Simulation summary

Task: estimate the r2SCAN result for VIr7 (space group Fm-3m).
Answer: absolute local spin moment on V including SOC 0.72 μ_B and net spin moment μS from a spin-orbit calculation 0.40 μB per formula unit

Task: estimate the r2SCAN+U result for CsWP₂O₈ (space group C2/m).
Answer: absolute local spin moment on W including SOC 0.44 μ_B

Q: What does r2SCAN give for FeTa₄P (space group P4/mcc)?
A: The absolute local spin moment on Fe including SOC is 1.36 μ_B.

Task: estimate the r2SCAN result for AcAl2AmO6 (space group P42/ncm).
Answer: absolute local spin moment on Am including SOC 5.43 μ_B and net spin moment μS from a spin-orbit calculation 5.84 μB per formula unit